Simulation summary

- P substituting for Ti at the coincidence interface of C54 TiSi2(001) with Ta-terminated WC-type TaN(0001), one solute per 1.38 nm² of interface, 7:19 surface-cell match, rotation angle 4.2°, TaN under -1.2% and -1.8% in-plane strain, a shortest, c longest: DFT (r2SCAN) (remark: not checked against measurements; an idealized interface, with no sites tried inside the TaN; the host has moments that may be an artifact; may depend strongly on the coverage; the conductor would break within itself first) free surface segregation energy, bulk TiSi2 substitutional site → TiSi2 fracture surface (negative when surface-bound) -4.74 eV